* wurtzite SiGe (P63mc), (11-20) surface, 9.9 Å film, hydrogen-capped: DFT (PBE) surface energy relative to the bulk and H2 molecules 0.243 J/m²
* Si, (1 1 1) facet, H-terminated 6.3 Å slab: DFT (PBE) surface energy relative to the bulk and H2 molecules 0.110 J/m²
* zinc blende SiC, (1 1 0) facet, H-terminated 7.7 Å slab: DFT (PBEsol) surface energy relative to the bulk and H2 molecules -0.044 J/m²
* 4H-Ge (P63/mmc), (0001) surface, 13.1 Å film, hydrogen-capped: PBEsol+D3(BJ)+SOC (remark: doubtful: it includes the strain energy of another functional's geometry) surface energy relative to the bulk and H2 molecules 0.468 J/m²